Computed values

We ran PBEsol+DMFT on B19 TiPd (No. 51) and found that its long-time d-shell moment in the paramagnet (maximum over sites) is 0.308 Bohr magnetons, its largest instantaneous d-shell magnetic moment is 1.677 Bohr magnetons and its quasiparticle mass enhancement 1/Z is 1.282.
We ran GGA-PBEsol on BeCa2O3 (No. 44) and found that its heat of formation is -2.67 eV atom⁻¹.
We ran r2SCAN+rVV10 on Ga7P3As4 (No. 160) (remark: doubtful: it includes the strain energy of another functional's geometry) and found that its heat of formation is -0.46 eV atom⁻¹.
When BeCu2Br4 (I-42m) is calculated with GGA-PBEsol, the lowest optical-branch frequency at the BZ center (negative for an imaginary mode) is 52.10 cm-1, the orientationally averaged electronic relative permittivity εr,∞ is 4.509, the zero-frequency electronic refractive index (directional average) is 2.123 and the extraordinary minus ordinary refractive index is -0.017.
We ran GGA-PBEsol on PdTe2 (P-3m1) (+2% uniaxial strain along [11-20], other dimensions held) (remark: without LO-TO splitting) and found that its highest phonon wavenumber at q = 0 (without LO–TO splitting) is 180 cm-1.
We ran HSE on GeHfO4 (No. 65) and found that its calculated minimum vertical band gap is 3.349 eV.
We ran HSE on SrPd4In (No. 216) and found that its calculated energy band gap is 0.00 eV.
We ran PET-OMat-S (machine-learned potential) on Ti2Pt3 (No. 139) and found that its lowest optical-branch frequency at the BZ center (negative for an imaginary mode) is 58.27 cm-1.
When Ni2In2SnSb (No. 115) is calculated with rVV10, the heat of formation is -0.11 eV atom⁻¹.
When RuNiCu4 (No. 123) is calculated with r2SCAN+rVV10, the average DOS within approximately ±0.2 eV of the Fermi level is 0.650 states/eV per atom.
When ScAgCr2O8 (I-4m2) (at 7.5 GPa) is calculated with TASK, the calculated energy band gap is 0.80 eV.
We ran r2SCAN+rVV10 on TiCoZn (No. 63) and found that its average DOS within approximately ±0.2 eV of the Fermi level is 0.533 states/eV per atom.
When SrCdH2O2F2 (No. 6) is calculated with GGA-PBEsol, the calculated minimum vertical band gap is 3.140 eV.
We ran HSE on Sc2Se2O6ClF (No. 6) and found that its calculated energy band gap is 5.61 eV.
We ran PET-OMat-S+D3(BJ) (machine-learned potential) on Cu2Ga2Se3S (No. 5) (at 4 GPa) (remark: without LO-TO splitting) and found that its highest phonon wavenumber at q = 0 (without LO–TO splitting) is 354 cm-1.
When TiTaIn2 (No. 123) is calculated with HISS, the calculated energy band gap is 0.00 eV.
When Bi4Al3N7 (No. 160) is calculated with GGA-PBEsol, the calculated energy band gap is 0.00 eV.
When CuGaSTe (No. 24) is calculated with r2SCAN+D3(BJ)-ATM, the volume is 22.4 Å3/atom.
We ran SevenNet-0 (machine-learned potential) on AlCoRhNi (Pmmm) and found that its compression modulus is 164 GPa.
We ran RPA@r2SCAN on MgSnN2 (magnesium tin nitride) (No. 141) and found that its heat of formation is -0.42 eV atom⁻¹.
We ran r2SCAN+D3(BJ) on SiCl2 (Pnma) and found that its heat of formation is -1.17 eV atom⁻¹.
We ran HSE on SrRuCoAs2 (I-4m2) and found that its compression modulus is 88 GPa.
When CsMgAgS2 (No. 67) (-3% biaxial strain in the (010) plane) is calculated with r2SCAN+D3(BJ)-ATM+SOC, the volume is 26.0 Å3/atom.
When LiNbO3-type ZnPbO3 is calculated with r2SCAN50, the volume is 11.6 Å3/atom.